Calculated properties

We ran Stillinger-Weber (force field) on Cd2Zn8Se3S5Te2 (C2) and found that its volume per atom is 23.4 Å3/atom. When a vanadium-on-zirconium substitution in ZrMgF₆ (Fm-3m) (1 in 4) is calculated with mBEEF (remark: doubtful: it includes the strain energy of another functional's geometry), the substitution energy E_sub is 5.29 eV. We ran BEEF-vdW on the (110) surface of Ir2CuZn (P4mm) (5.7 Å film) and found that its theoretical energy band gap is 0.00 eV. We ran HSE06 on a bismuth-on-tin substitution in SnCa₂Te₃ (C2/m) (1 in 5) and found that its theoretical largest energy gap near the Fermi level is 1.149 eV and its theoretical E_LUMO − E_HOMO is 0.000 eV. We ran HSE06@PBE on ZnTe(10-10) surface (P6₃mc) (7.4 Å film) and found that its theoretical smallest valence-to-conduction band gap at the same k-point is 2.254 eV. In experiments on bulk ZnTe (F-43m), the band gap is 2.26 eV (bulk). When ScPS₄ (P-1) is calculated with HISS, the theoretical smallest valence-to-conduction band gap at the same k-point is 3.492 eV and the hole effective mass (harmonic mean over directions) is 1.258 m0. When N substituting for S (site 2 of 2) in TaW3S2Se6 (P3m1) (1 in 6) is calculated with MACE-MPA-0 (machine-learned potential) (remark: doubtful: it includes the strain energy of another functional's geometry), the substitution energy E_sub is 2.08 eV. We ran HSE06 on Ni₃W₄ (Cm) (remark: doubtful: it includes the strain energy of another functional's geometry) and found that its heat of formation is 0.37 eV per atom. When NiNaO₆I(11-20) surface (P312) (7.4 Å film) is calculated with EV93, the maximum spin magnetic moment on a single atom is 0.835 Bohr magnetons. When Sn₂SiGeS₄Se₄ (P-1) is calculated with MS1 (remark: doubtful: it includes the strain energy of another functional's geometry), the E_mix (ref. SnGeS₂Se₂ and SnSiS₂Se₂, both C2/m) is -2.072 meV per atom. When Sb substituting for Sn in TiNbZnSn (Pmmm) (1 in 8) is calculated with HSE06 (remark: doubtful: it includes the strain energy of another functional's geometry), the substitution energy E_sub is -0.03 eV. When a neutral vacancy on the silicon sublattice (site 1 of 2) in ordered Si₀.₅Ge₀.₅ (P-4m2) (64-atom cell) is calculated with HSE06, the theoretical largest energy gap near the Fermi level is 0.264 eV. In experiments on Si0.5Ge0.5 (alloy, amorphous), the optical gap is 1.43 eV (film, hydrogenated a-Si,Ge:H, about 50 at.% Ge, magnetron sputtered, Tauc plot). When an oxygen-on-arsenic substitution (next to 1 Ga and 3 In) in AlGaIn₂As₄ (Pm) (1 in 16) is calculated with HSE06, the substitution energy E_sub is -0.63 eV. When Ta substituting for Nb in Rb2NbCl6 (Fm-3m) (1 in 4) is calculated with PBEsol, the mean density of states in a window of roughly ±0.4 eV centred on EF is 0.754 states/eV per atom. When ZnLi₄N₂(11-20) surface (R-3m) (7.2 Å film) is calculated with mBEEF, the theoretical smallest valence-to-conduction band gap at the same k-point is 1.701 eV. When a neutral vacancy on the nitrogen sublattice in willemite-II Si₃N₄ (28-atom cell, N-rich) is calculated with PBEsol, the formation energy E_f is 5.27 eV. We ran r²SCAN on the (100) surface of BaCaZnP2 (Cmc21) (6.3 Å film) and found that its electron affinity is 2.59 eV. We ran SOGGA on AuSeO₄ (I-4) (remark: doubtful: the average over energy may be far from the value at the Fermi level itself, and can even change the other way) and found that its mean density of states in a window of roughly ±0.4 eV centred on EF is 0.462 states/eV per atom. When Fe3Co5Pt (Imm2) is calculated with PBEsol, the mean bond length at the Fe site for 12-fold coordination is 2.519 Å. We ran HSE06 on GaCoFeSi (F-43m) and found that its mean density of states in a window of roughly ±0.4 eV centred on EF is 0.405 states/eV per atom. We ran LDA on an arsenic-on-selenium substitution in ordered CaSe₀.₅Te₀.₅ (P4/mmm) (10% As) (remark: doubtful) and found that its net spin magnetic moment per cell is 0.260 Bohr magnetons. When an iron-on-silicon substitution in In₂ZnSiO₆ (R-3) (1 in 4) is calculated with HSE06 (remark: doubtful), the theoretical largest energy gap near the Fermi level is 3.214 eV. When Ba3TaNbTiO9 (P3m1) is calculated with SevenNet-l3i5 (machine-learned potential), the transverse acoustic velocity vT in polycrystalline form is 3.350 km s⁻¹ and the elastic Debye temperature θD is 461.7 K. When WHf₂Si₂(100) surface (P4/mbm) (9.9 Å film) is calculated with MS-PBEl (remark: doubtful: it includes the strain energy of another functional's geometry), the specific surface energy is 2.66 J/m².